First-principles data

MS-PBEl gives tetragonal LaRu2SiAs in I4mm (external pressure of 4 GPa) an average DOS within approximately ±0.2 eV of the Fermi level of 0.413 states/eV per atom.
BEEF-vdW predicts that tetragonal ScPtAg in I4mm has an average DOS within approximately ±0.2 eV of the Fermi level of 0.523 states/eV per atom and an average v_F of 4.462 10⁵ m/s.
hybrid DFT (HSE06) predicts that cubic Ta3Pt in Pm-3n has an average DOS within approximately ±0.2 eV of the Fermi level of 0.883 states/eV per atom, a Hill-averaged shear modulus G_H of 116.4 GPa, a Hill-averaged Young's modulus of 301.3 GPa, an elastic tensor component C11 of 480.8 GPa, an elastic tensor component C12 of 126.4 GPa and an elastic tensor component C44 of 87.30 GPa.
DFT (LDA) gives tetragonal Mg2Sc2Cu3Zn in P-4m2 (cell parameters taken from Mg2Sc2Au3Zn) an average DOS within approximately ±0.2 eV of the Fermi level of 0.677 states/eV per atom.
HISS predicts that tetragonal Zr3HfCN3 in P4mm has an average DOS within approximately ±0.2 eV of the Fermi level of 0.235 states/eV per atom.
DFT (PBEsol) predicts that CsCl-type RhIn in Pm-3m (ε_biax = -1.6% in the (110) plane) has an average DOS within approximately ±0.2 eV of the Fermi level of 0.561 states/eV per atom, an average v_F of 4.197 10⁵ m/s, a strain energy of 6.956 meV/atom and a mean biaxial stress (tension positive) of -4.632 GPa.
DFT (PBEsol) gives tetragonal Co2Al3 in I4/mmm an average DOS within approximately ±0.2 eV of the Fermi level of 0.414 states/eV per atom, a spin polarisation in the vicinity of the Fermi level of 8.08 %, a Hill-averaged shear modulus G_H of 87.53 GPa, a Hill-averaged Young's modulus of 222.2 GPa, an elastic tensor component C11 of 239.2 GPa and an elastic tensor component C12 of 134.5 GPa.
DFT (r2SCAN) predicts that tetragonal Al5N4Sb in I-4m2 has an average DOS within approximately ±0.2 eV of the Fermi level of 0.207 states/eV per atom.